When a (110) slab of cubic MgScIrNi (space group F-43m) (thickness t = 8.8 Å) is calculated with vdW-DF3-opt2, the density of states within about 0.2 eV of the Fermi energy is 0.433 states/eV per atom. We ran HSE06 on a (001) slab of tetragonal Ta2Rh2In (space group I4/mmm) (thickness t = 8.4 Å) and found that its density of states within about 0.2 eV of the Fermi energy is 0.821 states/eV per atom. When Y4C2Te (space group R-3m) is calculated with HSE06, the density of states within about 0.2 eV of the Fermi energy is 0.384 states/eV per atom. When a (100) slab of tetragonal ZrNi2In5 (space group I4/mmm) (thickness t = 6.5 Å) is calculated with GGA-PBEsol, the density of states within about 0.2 eV of the Fermi energy is 0.592 states/eV per atom. We ran HISS on a (110) slab of tetragonal ScHfCo2 (space group P4/mmm) (thickness t = 6.6 Å) (remark: doubtful) and found that its density of states within about 0.2 eV of the Fermi energy is 0.292 states/eV per atom. We ran HSE06 on tetragonal Ti2IrSi2 (space group P4/mbm) and found that its density of states within about 0.2 eV of the Fermi energy is 0.325 states/eV per atom. When a (110) slab of B2 ScZn (thickness t = 9.3 Å) is calculated with r²SCAN, the density of states within about 0.2 eV of the Fermi energy is 1.215 states/eV per atom. We ran HSE12s on the (100) surface of Ru4Ir4Ni (space group I4/mmm) (8.0 Å film) and found that its density of states within about 0.2 eV of the Fermi energy is 0.845 states/eV per atom.